compound	space group	case	experiment	functional	remark	result
Cd3 Pb1 S3 Se1	#38	-	-	HSE06 hybrid DFT	-	strong-absorption edge at α = 10 × 10⁴ cm⁻¹ 2.965 eV; reflectance at 589 nm 21.21 %; refractive index n (λ = 589 nm) 2.708; k (589 nm) 0.000; refractive index n (λ = 193 nm) 2.145; k (193 nm) 2.113
Rb3CoH6	Fm-3m	at 3 GPa	-	HSE06 hybrid DFT	-	strong-absorption edge at α = 10 × 10⁴ cm⁻¹ 6.118 eV; reflectance at 589 nm 8.243 %; refractive index n (λ = 589 nm) 1.806; k (589 nm) 0.000; refractive index n (λ = 193 nm) 3.061; k (193 nm) 0.450
Bi2 Cu1 Li1 O2 S2	#115	-	-	revTPSS	-	strong-absorption edge at α = 10 × 10⁴ cm⁻¹ 2.172 eV; reflectance at 589 nm 34.80 %; refractive index n (λ = 589 nm) 3.839; k (589 nm) 0.370; refractive index n (λ = 193 nm) 1.889; k (193 nm) 2.310
Li1 Na1 Ra1 Se4 Sn1	#82	biaxially strained by -2.4% in the (001) plane, cell otherwise fixed	-	HSE06 hybrid DFT	-	strong-absorption edge at α = 10 × 10⁴ cm⁻¹ 3.624 eV; reflectance at 589 nm 16.65 %; refractive index n (λ = 589 nm) 2.378; k (589 nm) 0.000; refractive index n (λ = 193 nm) 2.339; k (193 nm) 1.584
LiAgC2N2	R-3m	-	-	RS-DDH	-	strong-absorption edge at α = 10 × 10⁴ cm⁻¹ 3.953 eV; reflectance at 589 nm 10.29 %; refractive index n (λ = 589 nm) 1.944; k (589 nm) 0.000; refractive index n (λ = 193 nm) 1.955; k (193 nm) 0.256
SrPbSn2O6	I-42m	+3% biaxial strain in the (100) plane	-	MN15-L	-	strong-absorption edge at α = 10 × 10⁴ cm⁻¹ 4.127 eV; reflectance at 589 nm 14.12 %; refractive index n (λ = 589 nm) 2.204; k (589 nm) 0.000; refractive index n (λ = 193 nm) 2.111; k (193 nm) 1.005
F6 K1 Ta1	#166	-	-	r2SCAN meta-GGA	-	strong-absorption edge at α = 10 × 10⁴ cm⁻¹ 7.095 eV; reflectance at 589 nm 4.054 %; refractive index n (λ = 589 nm) 1.504; k (589 nm) 0.000; refractive index n (λ = 193 nm) 1.813; k (193 nm) 0.000
Al1 Ga2 N2 P1	#44	+1% (010) biaxial strain	-	B1WC	-	strong-absorption edge at α = 10 × 10⁴ cm⁻¹ 3.777 eV; reflectance at 589 nm 20.68 %; refractive index n (λ = 589 nm) 2.667; k (589 nm) 0.022; refractive index n (λ = 193 nm) 2.840; k (193 nm) 1.845
ordered SrHf0.5Ti0.5O3	#123	at 2.5 GPa	-	DFT (PBEsol)	-	strong-absorption edge at α = 10 × 10⁴ cm⁻¹ 3.186 eV; reflectance at 589 nm 18.37 %; refractive index n (λ = 589 nm) 2.500; k (589 nm) 0.004; refractive index n (λ = 193 nm) 2.590; k (193 nm) 0.943
cubic RbCdF3	-	-	-	GW (G0W0@r²SCAN)	-	strong-absorption edge at α = 10 × 10⁴ cm⁻¹ 8.345 eV; reflectance at 589 nm 3.168 %; refractive index n (λ = 589 nm) 1.433; k (589 nm) 0.000; refractive index n (λ = 193 nm) 1.522; k (193 nm) 0.000
Ba2 Bi1 O6 Ta1	#12	+1.5% strain along the [001] axis, no transverse cell relaxation	-	GW (G0W0@HSE06)	-	strong-absorption edge at α = 10 × 10⁴ cm⁻¹ 4.474 eV; reflectance at 589 nm 14.41 %; refractive index n (λ = 589 nm) 2.224; k (589 nm) 0.000; refractive index n (λ = 193 nm) 2.767; k (193 nm) 1.362
N6 Zn1	#5	at 2 GPa	-	r2SCAN meta-GGA	-	strong-absorption edge at α = 10 × 10⁴ cm⁻¹ 4.214 eV; reflectance at 589 nm 12.61 %; refractive index n (λ = 589 nm) 2.101; k (589 nm) 0.000; refractive index n (λ = 193 nm) 1.424; k (193 nm) 2.376
Cd2Zn3S4Te	R3m	on the lattice of Mg2Zn3S4Te	-	r2SCAN meta-GGA	-	strong-absorption edge at α = 10 × 10⁴ cm⁻¹ 3.177 eV; reflectance at 589 nm 21.06 %; refractive index n (λ = 589 nm) 2.695; k (589 nm) 0.063; refractive index n (λ = 193 nm) 2.227; k (193 nm) 2.151
Ge1 O3 Sn1	#221	-	-	r2SCAN meta-GGA	-	strong-absorption edge at α = 10 × 10⁴ cm⁻¹ 3.262 eV; reflectance at 589 nm 22.67 %; k (589 nm) 0.000; refractive index n (λ = 193 nm) 0.885; k (193 nm) 1.503
Bi1 I6 In1 Rb2	#225	-	-	LAK	-	strong-absorption edge at α = 10 × 10⁴ cm⁻¹ 1.484 eV; reflectance at 589 nm 33.18 %; refractive index n (λ = 589 nm) 2.697; k (589 nm) 1.574; refractive index n (λ = 193 nm) 2.166; k (193 nm) 1.147
Al2 As3 In4 Sb3	#115	+2.4% (001) biaxial strain	-	M08-HX	-	strong-absorption edge at α = 10 × 10⁴ cm⁻¹ 3.197 eV; reflectance at 589 nm 24.52 %; refractive index n (λ = 193 nm) 3.271; k (193 nm) 3.169
Fe1 H6 Yb2	#225	-	-	r2SCAN meta-GGA	-	strong-absorption edge at α = 10 × 10⁴ cm⁻¹ 4.437 eV; reflectance at 589 nm 14.84 %; refractive index n (λ = 589 nm) 2.253; k (589 nm) 0.001; refractive index n (λ = 193 nm) 1.974; k (193 nm) 1.723
Ag1 Al1 Ba1 F6	#149	at 6 GPa	-	TPSS	-	strong-absorption edge at α = 10 × 10⁴ cm⁻¹ 6.863 eV; reflectance at 589 nm 4.542 %; refractive index n (λ = 589 nm) 1.542; k (589 nm) 0.000; refractive index n (λ = 193 nm) 1.777; k (193 nm) 0.071
Ag1 Ga1 O1 S1	#7	P1 configuration, 50% heteroatomic pairs	-	TASK	-	strong-absorption edge at α = 10 × 10⁴ cm⁻¹ 3.273 eV; reflectance at 589 nm 16.48 %; refractive index n (λ = 589 nm) 2.366; refractive index n (λ = 193 nm) 2.305; k (193 nm) 1.068
Ga1 O2 Sb1 Se1	#99	+1.5% (001) biaxial strain	-	r2SCAN meta-GGA	-	strong-absorption edge at α = 10 × 10⁴ cm⁻¹ 2.511 eV; reflectance at 589 nm 30.54 %; refractive index n (λ = 589 nm) 3.463; k (589 nm) 0.158; refractive index n (λ = 193 nm) 1.788; k (193 nm) 1.864
Se6 Sr1 W2	#12	-	-	DFT (PBEsol)	-	strong-absorption edge at α = 10 × 10⁴ cm⁻¹ 0.733 eV; reflectance at 589 nm 33.10 %; refractive index n (λ = 589 nm) 2.974; k (589 nm) 1.410; refractive index n (λ = 193 nm) 1.681; k (193 nm) 1.734
Zr2N2Te	Immm	+2% biaxial strain in the (001) plane	-	AM05	-	strong-absorption edge at α = 10 × 10⁴ cm⁻¹ 2.208 eV; reflectance at 589 nm 37.67 %; refractive index n (λ = 589 nm) 4.141; k (589 nm) 0.379; refractive index n (λ = 193 nm) 2.027; k (193 nm) 1.733
Ba1 F6 Zr1	#225	-1.5% (110) biaxial strain	-	HSE06 hybrid DFT	-	strong-absorption edge at α = 10 × 10⁴ cm⁻¹ 9.728 eV; reflectance at 589 nm 2.128 %; refractive index n (λ = 589 nm) 1.342; k (589 nm) 0.000; refractive index n (λ = 193 nm) 1.415; k (193 nm) 0.000
F5 H1 Hf1 K2	#38	at 16 GPa	-	rSCAN	-	strong-absorption edge at α = 10 × 10⁴ cm⁻¹ 6.288 eV; reflectance at 589 nm 6.207 %; refractive index n (λ = 589 nm) 1.664; k (589 nm) 0.000; refractive index n (λ = 193 nm) 2.195; k (193 nm) 0.332
KCO2H	#63	-1% (100) biaxial strain	-	r²SCANh	doubtful: the result may owe much to the strain of another method's geometry	strong-absorption edge at α = 10 × 10⁴ cm⁻¹ 7.039 eV
C2 Ca1 O6 Sn1	#148	-	-	DFT (PBEsol)	-	strong-absorption edge at α = 10 × 10⁴ cm⁻¹ 3.549 eV; reflectance at 589 nm 12.38 %; refractive index n (λ = 589 nm) 2.086; k (589 nm) 0.000; refractive index n (λ = 193 nm) 2.202; k (193 nm) 0.996
Ca1 O6 Pb2 Ti1	#216	-	-	HSE06 hybrid DFT	-	strong-absorption edge at α = 10 × 10⁴ cm⁻¹ 4.665 eV; reflectance at 589 nm 15.25 %; refractive index n (λ = 589 nm) 2.281; k (589 nm) 0.000; refractive index n (λ = 193 nm) 2.110; k (193 nm) 1.815
tetragonal Bi4Ti3O12	-	-	Bi4Ti3O12 (phase not stated): refractive index = 2.6725 (at 589 nm)	HSE06 hybrid DFT	-	strong-absorption edge at α = 10 × 10⁴ cm⁻¹ 4.417 eV; reflectance at 589 nm 19.43 %; refractive index n (λ = 589 nm) 2.576; k (589 nm) 0.000; refractive index n (λ = 193 nm) 2.554; k (193 nm) 1.882
As2 Ba3 O1 Zn1	#123	at 2 GPa	-	HSE06 hybrid DFT	-	strong-absorption edge at α = 10 × 10⁴ cm⁻¹ 2.269 eV; reflectance at 589 nm 23.03 %; refractive index n (λ = 589 nm) 2.790; k (589 nm) 0.369; refractive index n (λ = 193 nm) 1.790; k (193 nm) 1.532
HfZrPtS3Se3	Cm	-	-	TASK	-	strong-absorption edge at α = 10 × 10⁴ cm⁻¹ 1.798 eV; reflectance at 589 nm 34.61 %; refractive index n (λ = 589 nm) 3.627; refractive index n (λ = 193 nm) 2.099; k (193 nm) 1.785
HfO2	Pa-3	-	HfO2 (phase not stated): refractive index = 1.95 (infrared)	r2SCAN meta-GGA	-	strong-absorption edge at α = 10 × 10⁴ cm⁻¹ 5.388 eV; reflectance at 589 nm 14.48 %; refractive index n (λ = 589 nm) 2.228; k (589 nm) 0.000; refractive index n (λ = 193 nm) 2.876
Al1 Cu1 Se2	#8	at the lattice parameters of CuAlS2	unstrained Al1 Cu1 Se2 (chalcopyrite, I-42d): refractive index = 2.6	GAM	-	strong-absorption edge at α = 10 × 10⁴ cm⁻¹ 2.667 eV; reflectance at 589 nm 27.07 %; refractive index n (λ = 589 nm) 3.142; k (589 nm) 0.277; refractive index n (λ = 193 nm) 2.314; k (193 nm) 2.308